Simulation summary

tungsten carbide (P-6m2, hexagonal), magnesium diffusion via vacancies, on W's site, paired with a vacancy of W
functional: RPBE on r2SCAN geometries
remark: the same calculation in r2SCAN missed its lab check; may not be converged with the cell's size
extrinsic diffusion activation energy (fixed vacancy concentration): 2.71 eV

aqueous cleavage of the Si-N bond of Si(NHSiH3)2(OH)-NHSiH3 (a cluster model of silicon nitride) by water (helped by NH4⁺), 3 further explicit waters, etchant at 1 mol/L, an alternative to the lowest path found, associative path
functional: ωB97M-V/SMD//B3LYP-D4
remark: this method missed its lab check; ωB97M-V's Si-N barriers are far below those from measured etch rates
largest free energy barrier at 25 °C measured from the reactants or any preceding minimum: 93.2 kJ/mol

Σ3 (55-1)/(117) [1-10] asymmetric tilt grain boundary in gold, fcc phase
functional: r2SCAN + Landauer transport
remark: this method missed its lab check
resistance–area product (RA): 0.170 fΩ m²
average probability that an electron coming from the (55-1) grain is reflected: 14.2 %
average probability that an electron coming from the (117) grain is reflected: 12.0 %
area-normalised Landauer conductance, G/A: 0.7703 ×10¹⁵ S/m²

alpha-quartz germanium dioxide (P3_121, trigonal), boron-on-germanium substitution, charge 0, spin 1/2, about C1 symmetry, nucleus: B with 3 O at 1.37 to 1.38 Å, part of the defect, 2.53 Å from the atom with the most spin
functional: HSE06
remark: in a test radical the isotropic part was over 25% off the all-electron value
¹¹B Fermi contact term A_iso: -0.22 MHz
A_dip(¹¹B) (A∥ = A_iso + 2A_dip): 1.27 MHz

diamond cubic Si (Fd-3m), Cu on Si's site, charge -2, spin 1/2, about Cs symmetry, nucleus: Si with 4 Si at 2.36 to 2.37 Å, 5.72 Å from the atom with the most spin, mean of 2 alike
functional: r2SCAN on HSE06 geometries
remark: the isotropic part lacks core polarization
isotropic hyperfine constant a(²⁹Si): -30.8 MHz
²⁹Si dipolar hyperfine coupling T (A∥ = a_iso + 2T): -4.23 MHz

O3(ad) on a Ru(0001) slab preloaded with 1.9 acac ligands per nm², 1.59 nm² cell, acac: acetylacetonate
functional: rev-vdW-DF2
remark: this method missed its lab check on clean surfaces; includes a transfer of charge that depends on the cell, and is probably overstated; an adsorbed state may be short-lived; only a state on top of the layer, and a chemisorbed one may have been missed; it may split as it lands
energy of adsorption (negative = exothermic): -0.62 eV

gas-phase reaction GaH2(OEt) → GaH(OEt) + H
functional: PBE0-D3(BJ)
reactant Ga-H distance to the leaving group: 1.550 Å
Wiberg-Mayer bond order to the leaving group (total): 0.91
relaxed force constant of the breaking bond: 230 N/m
total Bader charge of the departing ligand in the reactant complex: -0.38 e
electronic dissociation energy to unrelaxed fragments: 336 kJ/mol

gaseous Se(OMe)2⁺, doublet, cation of: dimethoxoselenium
functional: ωB97X-D3(BJ)
shortest central atom–ligand distance d(Se–O): 1.690 Å
maximum centre-to-ligand Se–O distance: 1.711 Å
O–Se–O angle: 100 degrees